Simulation summary

GGA-PBE run on HfZr2S3 [#155] finished: enthalpy of mixing ΔH_mix from the P-6m2 end members HfS and ZrS = 0.663 meV per atom